First-principles data

Task: estimate the r2SCAN result for the (010) surface of Ba2Cu2HfS5 (space group C2/m) (3.9 Å film).
Answer: surface energy 0.5 J/m²

Task: estimate the HSE06 result for the (100) surface plane of NbCoAl (space group Pnma) (9.0 Å thick layer) (remark: doubtful: it includes the strain energy of another functional's geometry).
Answer: surface energy 2.5 J/m²

Q: What does PET-OMAD-S+D3(BJ) (machine-learned potential) give for the (11-20) surface of CsSrBiBr6 (space group P312) (7.6 Å film)?
A: The surface energy is 0.2 J/m².

Q: What does HSE06 give for the (11-20) surface plane of Y4CuZn2Ga (space group R-3m) (4.9 Å thick layer) (remark: doubtful: it includes the strain energy of another functional's geometry)?
A: The surface energy is 1.2 J/m².

Q: What does BEEF-vdW give for the (100) surface of In5Al (space group Cmmm) (10.1 Å film) (remark: doubtful: it includes the strain energy of another functional's geometry)?
A: The surface energy is 0.3 J/m².

Q: What does r²SCAN+SOC give for the (10-10) surface of Y3RuAl3Sn2 (space group P-62m) (18.6 Å film) (remark: doubtful: it includes the strain energy of another functional's geometry)?
A: The surface energy is 1.2 J/m².

Task: estimate the HSE06 result for the (001) surface plane of LaFeAl4 (space group Pmma) (20.7 Å thick layer) (remark: doubtful: it includes the strain energy of another functional's geometry).
Answer: surface energy 1.3 J/m²

Task: estimate the SevenNet-0 (machine-learned potential) result for the (100) surface plane of AgCo2NiF8 (space group Cmmm) (9.9 Å thick layer) (remark: not the ground state).
Answer: surface energy 0.5 J/m²

Q: What does optPBE-vdW give for the (11-20) surface plane of indium sulfide (space group R-3c) (13.1 Å thick layer)?
A: The surface energy is 0.6 J/m².

Task: estimate the r2SCAN result for the (10-10) surface plane of TaMnGe (space group P-62m) (16.7 Å thick layer) (remark: doubtful).
Answer: surface energy 2.3 J/m²

Q: What does optPBE-vdW give for the (001) surface plane of neptunium arsenide (space group Fm-3m) (14.3 Å thick layer) (remark: doubtful: the cell isn't fully relaxed)?
A: The surface energy is 1.0 J/m².

Q: What does r²SCAN+D3(BJ) give for the (110) surface of Ta5WRu4 (space group P4/mmm) (9.0 Å film)?
A: The surface energy is 2.8 J/m².

Q: What does LDA give for the (100) surface plane of lead dioxide (space group C2/m) (7.8 Å thick layer) (remark: doubtful: it includes the strain energy of another functional's geometry)?
A: The surface energy is 0.9 J/m².

Q: What does PBEsol give for the (001) surface plane of Hf4VC5 (space group I4/mmm) (11.2 Å thick layer)?
A: The surface energy is 1.9 J/m².

Task: estimate the HSE06 result for the (110) surface of ScPtPdIn (space group F-43m) (9.2 Å film) (remark: doubtful: it includes the strain energy of another functional's geometry).
Answer: surface energy 1.2 J/m²

Task: estimate the HSE06 result for the (11-20) surface plane of V4AuAlC2 (space group P-6m2) (5.8 Å thick layer) (remark: doubtful: it includes the strain energy of another functional's geometry).
Answer: surface energy 2.8 J/m²